Computed values

ZrSc3Na3Se8 (R-3m) by DFT-r2SCAN → m*_DOS (electrons) 1.2 m₀, NC (300 K) 3.3e+19 cm^-3, energy of the next conduction band above the lowest one 0.02 eV, effective mass (holes) 0.56 m₀, density-of-states mass md* for holes 1.5 m₀, effective DOS Nv (T = 300 K) 4.4e+19 cm^-3
Ba5P2OSe (Cmc2_1) by r2SCAN+rVV10 → m*_DOS (electrons) 0.45 m₀, NC (300 K) 7.6e+18 cm^-3, energy of the next conduction band above the lowest one 0.71 eV, effective mass (holes) 0.75 m₀, density-of-states mass md* for holes 0.86 m₀, effective DOS Nv (T = 300 K) 2e+19 cm^-3